crystal, symmetry, system, functional, calculated bandgap energy [eV], experimental value
CoSi, R-3m, -, mBEEF, 0.00, -
VO, P4/nmm, "(100) surface plane, 12.6 Å thick layer", HISS, 0.00, -
Ir5Rh4, Immm, "(001) surface plane, 5.7 Å thick layer", r2SCAN, 0.00, -
Pb3Se2Br2, P-1, -, optPBE-vdW, 1.25, Pb3Se2Br2 (cubic): band gap 1.48 eV
BaMo3Te3, P63/m, "(0001) surface, 9.1 Å film", HSE06, 0.00, -
MgYAl, -, "(10-10) film, about 9 Å thick", HSE06, 0.00, -
In3GaAl4Sb8, Pm, -, evGW0@r2SCAN, 1.12, -
BaSi, Pnma, -, PBEsol, 0.00, -